Crystal; Space group; System; Method; Remark; Result
rhombohedral ZnInGaO4; R3m; substitutional phosphorus impurity at the indium site, ordered host, 1×10²⁰ defects per cm³ in charge state +2, excluding free-carrier scattering; r2SCAN + T-matrix and Boltzmann transport; "this method missed its lab check on dopants that give free carriers; the defect's scattering is probably a little low; the real, disordered material conducts heat much less well"; lattice thermal conductivity along the c axis at 300 K 14.3 W m-1 K-1
monoclinic ZrO2; P21/c; substitutional titanium impurity at the zirconium site complexed with an oxygen interstitial, charge -1, spin 1/2, about C1 symmetry, nucleus: O with 3 Zr at 2.05 to 2.18 Å, 2.53 Å from the atom with the most spin; r2SCAN on HSE06 geometries; "this charge is never the stable one; the sign means little, as η is near 1"; nuclear quadrupole coupling constant of ¹⁷O -0.78 MHz
cubic RuAl; Pm-3m; randomly distributed substitutional Ge on Al sites, Al-site fraction 50%, overall site fraction 25.0/100; PBEsol; -; electronic density of states at the Fermi energy, N(E_F) 0.53 states/(eV atom)
titanium replacing nickel at a Σ9 (221)/[1-10] symmetrical tilt grain boundary in NiAl with the CsCl structure; -; solute coverage 1.35 atoms/nm²; r2SCAN; "not checked against measurements; a lower structure may exist"; lowest segregation energy relative to the same kind of site in bulk NiAl (negative if bound) -1.23 eV
reaction Ti(N(CH3)2)3(Cp)* → Ti(CH3NCH2)(N(CH3)2)2(Cp)* + H* on Si-terminated C54-TiSi2(111) precovered with 8.8 Si per nm²; -; periodic surface cell of 1.82 square nanometres; RPBE//rev-vdW-DF2; "the barrier may be too high, as the path starts above the reactants' lowest state; the search may have missed a lower arrangement of the layer"; "apparent activation energy relative to the gas-phase reactant 1.23 eV; ΔΔE_TS (covered − clean, each vs. gas phase) -0.55 eV"
thermal ALD of Cu on Cu(111) from Cu(hfac)(cod), then chd; -; doses: 10 Pa for 2 s then 100 Pa for 10 s, with 5 s purges, chd: 1,3-cyclohexadiene, cod: 1,5-cyclooctadiene, hfac: hexafluoroacetylacetonate; a mean-field microkinetic model on optB88-vdW//rev-vdW-DF2 (worse than guessing on published processes); "this model missed its lab check; the precursor already loosens a ligand as it lands; the model has no sink for the precursor's carbon, so any that stays limits growth"; lowest deposition temperature within the ALD window, scanned from 50 to 400 °C 50 °C
clean Rh(111) single-crystal surface; -; ordered monolayer of the carboxylic acid C12H22O2 (R-COOH → RCOO* + ½ H2, R = undec-10-enyl); r2SCAN+rVV10 on rev-vdW-DF2 geometries; this kind of calculation missed its lab check; surface coverage that minimizes the energy per molecule (out of 4.02, 4.6 and 5.36) 4.60 molecules/nm²
reaction Co(tmeda)Cl* → CoCl* + tmeda* on Co/Si-terminated CoSi2(110); -; tmeda: tetramethylethylenediamine; rev-vdW-DF2; "this method missed its lab check; DFT didn't follow the whole path"; forward barrier E_a,fwd, referenced to the adsorbed reactant 0.85 eV
amorphous phase of In-Ga-Zn-O with 1:2:1 cation stoichiometry; -; "Zn atom (neighbours O at 1.94, 1.95, 2.02 and 2.05 Å; nearest metal Ga at 2.97 Å; 2.21 Å from the defect) at interstitial H (charge +1; as a hydroxyl; nearest metals Zn at 2.2 Å, Zn at 2.6 Å, Ga at 2.7 Å, Ga at 2.8 Å and In at 2.9 Å)"; r2SCAN; "not checked against measurements; a learned potential made the glass; without the cell's charged background, about 0.2 eV higher per unit of positive charge; with the core hole its sign may differ"; "initial-state Zn 1s core-level shift (CLS) from the mean Zn binding energy in the defect-free film 0.06 eV; initial-state chemical shift of the Zn 1s XPS binding energy from the same atom's defect-free value 0.48 eV"
ScAl; Pm-3m; Ge on Al's site; r2SCAN; -; "q_Bader(Ge) -1.84 e; local magnetic moment on Ge 0 μB; relaxation volume -1.3 Å³; shortest germanium-scandium distance 2.87 angstrom; shortest germanium-aluminum distance 3.45 angstrom"
Pd2Si; P-62m; C trapped at a vacancy of Pd, the lowest of the inequivalent Pd sites, C next to 2 Si and 2 Pd, including the vacancy's formation, C taken from diamond, removed Pd referred to the pure element; r2SCAN; not checked against measurements; energy of solution ΔE_sol (ZPE not included) 3.83 eV
theta-Al2O3; -; aluminum-site vacancy complexed with interstitial hydrogen, charge -1, Cs symmetry, local vibrational mode: the only one, mainly a stretch of O-H; r2SCAN; -; "harmonic vibrational frequency 3633 cm-1; wavenumber ν̃ in the harmonic approximation for ²H on the defect's H site 2644 cm-1; harmonic LVM frequency with one ¹⁶O located 0.97 Å from the defect H replaced by ¹⁸O 3622 cm-1"